DFT results

BEEF-vdW predicts that In(Si) in tetragonal GaFe₂Si (P4/mmm, No. 123) (1 in every 8 substituted) (remark: doubtful) has a cell spin magnetic moment of 3.461 Bohr magnetons. DD-r2SCANH gives Oᵢ⁰ in trigonal B₆PAs₃Sb₂ (P3m1, No. 156) (supercell of 48 atoms) a calculated widest DOS gap near the Fermi level EF of 0.660 eV and a calculated E_LUMO − E_HOMO of 0.660 eV. r2SCAN+SOC gives the (110) surface of Mg2TaN3 (C2/c) (5.0 Å film) (remark: doubtful: it includes the strain energy of another functional's geometry) a surface energy per unit area of 1.6 J/m2. v2-sregTM predicts that Y2Pt4InGa (P-3m1) has a near-Fermi-level density of states (DOS, window half-width ≈ 0.2 eV) of 0.519 states/eV per atom. PET-OMat-S (machine-learned potential) predicts that orthorhombic HfPd₅CoGe₄ (Amm2, No. 38) has a GH of 38.45 GPa, an E_VRH of 106.1 GPa, a maximum zone-centre vibrational frequency of the computational cell of 276.2 1/cm, a Poisson's ratio from the Hill-averaged bulk and shear moduli of 0.379, a speed of sound (longitudinal, polycrystalline) of 4.413 km/s and an aggregate shear-wave velocity VS of 1.947 km/s. r2SCAN meta-GGA gives orthorhombic ZnMg₂S₂Te (Cmc2₁, No. 36) an enthalpy of formation of -1.2 eV atom⁻¹. HSE06 hybrid DFT predicts that a neutral Ir-on-Ni antisite in CaIrNi (C2/m) (36-atom cell, from the pure elements) (remark: doubtful: it includes the strain energy of another functional's geometry) has a ΔEf of -0.6 eV. SevenNet-l3i5 (machine-learned potential) predicts that the tetragonal AlBaSiF(100) surface (P4/nmm, No. 129) (12.6 Å thick film) has a surface energy per unit area of 0.5 J/m2. r2SCAN meta-GGA gives the orthorhombic PdScP(001) surface (Pnma, No. 62) (3.7 Å thick film) a CBM depth below vacuum of 3.5 eV. DFT (PBEsol) gives La3Zn2CdGa9 (F222) (remark: doubtful: it relaxed to a cell whose proportions differ from the given one's by over 8%) a near-Fermi-level density of states (DOS, window half-width ≈ 0.4 eV) of 0.317 states/eV per atom and a mixing enthalpy with respect to I4̄m2 LaZnGa₃ and I4̄m2 LaCdGa₃ of 0.732 meV/atom. DFT (PBEsol) gives Ga(Al)⁰ in orthorhombic ordered Ga₀.₇₅Al₀.₂₅P (I2₁2₁2₁, No. 24) (32-atom host supercell, chemical potentials taken from the elemental phases) a ΔEf of 0.3 eV. PET-OMAD-S (machine-learned potential) predicts that V(Hf)⁰ (site 1 of 2) in rhombohedral MoZr₂Hf₂C₅ (R3m, No. 160) (30-atom host supercell, chemical potentials taken from the elemental phases) has a ΔEf of 9.4 eV. DFT-LDA gives the monoclinic Bi₃AsTe₃(010) surface (P2₁/m, No. 11) (4.3 Å thick film) a CBM depth below vacuum of 4.6 eV. r2SCAN meta-GGA predicts that Hᵢ⁰ in tetragonal Al₅Mn₂V (I4/mmm, No. 139) (32-atom host supercell, chemical potentials taken from the elemental phases) (remark: doubtful) has a ΔEf of 0.6 eV. HSE06 hybrid DFT predicts that the monoclinic InCu₅Au₆(001) surface (P2/m, No. 10) (13.3 Å thick film) has a calculated energy gap of 0.0 eV. PET-OMAD-S (machine-learned potential) gives orthorhombic Cu₂RhIr₄ (Immm, No. 71) an atomic volume of 13 Å³/atom. r2SCAN meta-GGA gives monoclinic AgPdCaBa (C2, No. 5) a Debye temperature from elastic constants of 180.2 K. r2SCAN+rVV10 gives the (110) surface of Cr3Si4 (I4/mmm) (10.7 Å film) a near-Fermi-level density of states (DOS, window half-width ≈ 0.2 eV) of 0.465 states/eV per atom. DFT (PBEsol) predicts that the monoclinic In₃Se₂S₂(110) surface (C2/m, No. 12) (3.7 Å thick film) has a near-Fermi-level density of states (DOS, window half-width ≈ 0.2 eV) of 0.650 states/eV per atom. HSE06 hybrid DFT predicts that a (001) thin film of ScSe₂ (thickness ~10 Å, Te replacing the outermost Se atoms) has a CBM depth below vacuum of 3.6 eV. r2SCAN+SOC gives tetragonal Al₄Ru₅W (P4/mmm, No. 123) a near-Fermi-level density of states (DOS, window half-width ≈ 0.4 eV) of 0.637 states/eV per atom. HSE12 predicts that the monoclinic tribarium tungstate(010) surface (C2/m, No. 12) (12.1 Å thick film) has an ionization potential of 5.8 eV. DFT (PBEsol) predicts that Al(Ga) (site 2 of 3) in orthorhombic Ga₄AuPd₃Ca₂ (C222, No. 21) (1 in every 12 substituted) has a substitutional energy of -0.2 eV. HSE06 hybrid DFT predicts that V(Au)⁰ in tetragonal AuKSe₂ (P4/mbm, No. 127) (32-atom host supercell, chemical potentials taken from the elemental phases) (remark: doubtful: it includes the strain energy of another functional's geometry) has a ΔEf of 1.6 eV. r2SCAN meta-GGA predicts that V(N)⁰ (next to 4 In and 2 Sc) in orthorhombic ordered Sc₀.₄In₀.₄Ga₀.₂N (Immm, No. 71) (30-atom host supercell, chemical potentials taken from the elemental phases) has a ΔEf of 2.6 eV. DFT-LDA predicts that V(Zn)⁰ (4-fold site) in tetragonal Zn₃PtBa (I4mm, No. 107) (supercell of 25 atoms) has a near-Fermi-level density of states (DOS, window half-width ≈ 0.4 eV) of 0.463 states/eV per atom. r2SCAN meta-GGA predicts that Ge(Hf)⁰ in monoclinic hafnium germanate (C2/c, No. 15) (24-atom host supercell, chemical potentials taken from the elemental phases) (remark: doubtful) has a ΔEf of 8.8 eV. HSE06 hybrid DFT gives trigonal Ga₂Au₄Mg₂Sr₃ (P3̄m1, No. 164) a near-Fermi-level density of states (DOS, window half-width ≈ 0.4 eV) of 0.430 states/eV per atom. r2SCAN+SOC predicts that the monoclinic Mo₃Zr₂Si₄(010) surface (P2₁/c, No. 14) (10.1 Å thick film) has a near-Fermi-level density of states (DOS, window half-width ≈ 0.2 eV) of 0.535 states/eV per atom. r2SCAN meta-GGA predicts that Ag(Rh)⁰ in tetragonal AgRhCa₂N (P4/mmm, No. 123) (30-atom host supercell, chemical potentials taken from the elemental phases) has a ΔEf of 1.9 eV. DFT (PBEsol) gives Ca2Sc2AlZn7 (Pm) (far pair) (remark: doubtful: the average over energy may be far from the value at the Fermi level itself, and can even change the other way) a near-Fermi-level density of states (DOS, window half-width ≈ 0.4 eV) of 0.578 states/eV per atom. DFT (PBEsol) predicts that the tetragonal Al₄Ag₂Ni(100) surface (I4mm, No. 107) (7.1 Å thick film) has an average nearest-neighbor distance of 2.565 Å and a smallest interatomic separation of 2.331 Å.